{"formula": "TiSb2Rh9", "sg": "P-3m1, no. 164", "xc": "DFT-r2SCAN", "remark": "without LO-TO splitting", "highest zone-center phonon frequency [cm-1]": 243}